optB88-vdW predicts that orthorhombic TiHf2 (Cmmm, orthorhombic) (remark: doubtful: it includes the strain energy of another functional's geometry) has an enthalpy of formation of 0.13 eV per atom.
DFT-r2SCAN gives In5N2PSbAs (Cm) a density of electronic states g(E) within roughly 0.4 eV on either side of the Fermi level of 0.093 states/eV per atom, a largest normal-mode wavenumber at the simulation cell's Brillouin-zone center of 488.5 cm^-1 and an energy relative to the composition-weighted average of In5N2PAs2 and In5N2PSb2 in their Imm2 forms of 1.636 meV per atom.